Calculated properties

According to MACE-MPA-0 (machine-learned potential), Al3PO7 (space group R3m, rhombohedral) has a mean atomic volume of 10.4 Å³ per atom.
At the DFT (LDA) level, CuNiAl (space group P3m1) shows a mean atomic volume of 11.8 Å³ per atom.
According to DFT (r2SCAN), In4GaP2As3 (space group Cm, monoclinic) has a mean atomic volume of 26.1 Å³ per atom.
According to PET-OMat-S (machine-learned potential), CuInSeS (space group Cc) has a mean atomic volume of 23.5 Å³ per atom.
According to DFT (r2SCAN), Mn2Ir (space group C2/m) (at 3 GPa) has a mean atomic volume of 11.7 Å³ per atom.
According to DFT (r2SCAN), Y2ScIrGa3Sn2 (space group Amm2, orthorhombic) has a mean atomic volume of 21.0 Å³ per atom.
According to MS2, SrPbHf2O6 (space group P4/mmm, tetragonal) has a mean atomic volume of 13.8 Å³ per atom.
At the DFT (r2SCAN) level, MgLuCu2 (space group Fm-3m) shows a mean atomic volume of 17.2 Å³ per atom.
According to hybrid DFT (HSE06), Nb6FeSn2 (space group P-62m, hexagonal) has a mean atomic volume of 17.9 Å³ per atom.
At the DFT (r2SCAN) level, Na2AlCoO4 (space group P2/m) shows a mean atomic volume of 9.3 Å³ per atom.
According to r²SCAN+D3(BJ), F (space group I4/m) (at 4 GPa) has a mean atomic volume of 11.7 Å³ per atom.
According to DFT-PBE, HfCr6Ge6 (space group P6/mmm, hexagonal) has a mean atomic volume of 14.0 Å³ per atom.